Crystal & Space group & System & Theory & Remark & Result \\
\hline
tetragonal Ir$_4$La$_2$GeSi$_3$ & No. 115 & - & LDA & doubtful & DOS within ~0.2 eV of E$_F$ 0.567 states/eV per atom \\
ZrNi2P2 & I4/mmm & - & MS-PBEl & - & formation energy -0.8 eV atom⁻¹ \\
orthorhombic C$_2$Cl$_3$N & No. 36 & at 3 GPa & r²SCANh & - & calculated lowest direct band-gap energy E$_{dir}$ 5.559 eV \\
fcc xenon & No. 225 & - & rVV10 & - & volume 54 Å³/atom \\
tetragonal Ni$_9$PdCo$_2$ & No. 123 & - & AM05 & doubtful: it includes the strain energy of another functional's geometry & formation energy 0.0 eV atom⁻¹ \\
rhombohedral NiCoO$_3$ & No. 148 & - & optB88-vdW & - & volume 9 Å³/atom \\
NbCoCu4 & F-43m & - & HSE06 & - & DOS within ~0.2 eV of E$_F$ 0.155 states/eV per atom \\
Pb2SnSSe2 & P-3m1 & - & PET-MAD-S 1.6 (machine-learned potential) & - & frequency of the lowest Γ-point optical mode (negative values denote imaginary frequencies) 39.42 cm⁻¹ \\
cubic SnIrTiLi & No. 216 & - & r²SCAN & - & bulk modulus K 156 GPa \\
C2H6Zn & P21/c & at 1 GPa & HSE06+D3 & - & distance from hydrogen to the furthest atom in its first coordination sphere 1.093 angstrom; volume change -9.971 % \\
rhombohedral Zn$_3$Cd$_2$S$_2$Te$_3$ & No. 160 & - & Stillinger-Weber (force field) & - & bulk modulus K 64 GPa \\
rhombohedral CoMnF$_6$ & No. 148 & - & r²SCAN+rVV10 & doubtful & hole effective mass (harmonic mean over directions) 3.248 m₀ \\
trigonal NiKO$_6$I & No. 149 & - & RS-DDH & - & calculated bandgap energy 3.6 eV \\
orthorhombic Zr$_3$CdO & No. 63 & same cell size and shape as MgZr$_3$O & LDA & - & DOS within ~0.2 eV of E$_F$ 0.762 states/eV per atom \\
monoclinic Sr$_2$ZnPBi & No. 11 & - & MACE-MPA-0 (machine-learned potential) & - & frequency of the lowest Γ-point optical mode (negative values denote imaginary frequencies) 37.58 cm⁻¹ \\
trigonal PoBiBr & No. 156 & - & MS1 & doubtful: it includes the strain energy of another functional's geometry & formation energy -0.4 eV atom⁻¹ \\
monoclinic Zn$_2$Sb$_2$O$_7$ & No. 12 & - & HSE06 & - & shortest Sb–neighbor distance in the first coordination shell 1.894 angstrom; distance from antimony to the furthest atom in its first coordination sphere 2.014 angstrom \\
trigonal Hg$_6$S$_5$Se & No. 157 & - & PET-OMat-S (machine-learned potential) & - & bulk modulus K 47 GPa \\
Mg$_2$NaAlSe$_4$ & I$\bar{4}$2m & at the lattice parameters of Mg$_2$AgAlSe$_4$ & HSE06 & - & calculated bandgap energy 3.8 eV \\
rhombohedral SnZr$_3$HfO$_{10}$ & No. 160 & - & r²SCAN & - & hole effective mass (harmonic mean over directions) 0.872 m₀ \\
orthorhombic SnCd$_2$K$_2$Rb$_2$Si & No. 38 & - & MACE-MPA-0 (machine-learned potential) & - & volume 38 Å³/atom \\
trigonal SnMoNbC & No. 164 & - & rev-vdW-DF2 & - & DOS within ~0.2 eV of E$_F$ 0.578 states/eV per atom \\
BaHOBr & P63mc & on the lattice of SrHOBr & HSE06 & doubtful & hole effective mass (harmonic mean over directions) 2.506 m₀ \\
SrCaSiO4 & Cmcm & - & LDA & - & calculated bandgap energy 4.1 eV \\
Ba3Pd2Cd2 & Immm & - & r²SCAN & - & formation energy -0.5 eV atom⁻¹ \\
HfMo3Se2Te6 & P3m1 & - & HSE06 & - & calculated bandgap energy 0.0 eV \\
tetragonal Zn$_3$Pt$_4$Mg & No. 139 & - & PET-OMAD-S (machine-learned potential) & - & frequency of the lowest Γ-point optical mode (negative values denote imaginary frequencies) 74.67 cm⁻¹ \\
monoclinic InNaSc$_2$Se$_4$ & No. 10 & - & SG4 & - & volume 23 Å³/atom \\
monoclinic WYAs$_3$ & No. 11 & - & WC & - & reflectance (589 nm) 37.30 %; n at 589 nm 2.582; imaginary part of the refractive index at 589 nm 1.908; n at 193 nm 1.514; imaginary part of the refractive index at 193 nm 1.696 \\
orthorhombic W$_3$NbS$_4$Se$_4$ & No. 44 & - & r²SCAN+D3(BJ) & - & volume 20 Å³/atom \\
rhombohedral zinc tin nitride & No. 160 & initial space group Cm & r²SCAN+D3(BJ) & - & ρ$_{calc}$ 6.528 g/cm³; mean distance to the closest neighbouring atom 2.037 angstrom; a 3.380 angstrom; c lattice constant 16.36 angstrom; shortest interatomic distance involving Sn 2.013 angstrom \\
MnIr4CuAl2 & P4/mmm & - & r²SCAN & - & ρ$_{calc}$ 14.55 g/cm³; mean distance to the closest neighbouring atom 2.590 angstrom; a 4.240 angstrom; c lattice constant 5.977 angstrom; average Al-site bond length (8 nearest neighbors) 2.594 angstrom \\